the reaction Ru(C6H6)(tmm)* → Ru(CH2C(CH)CH2)(C6H6)* + H* on Ru(0001) precovered with 3.1 tmm per nm², 1.59 nm² cell, tmm: trimethylenemethane
functional: RPBE//rev-vdW-DF2
transition-state energy relative to the gas-phase reactant: 3.56 eV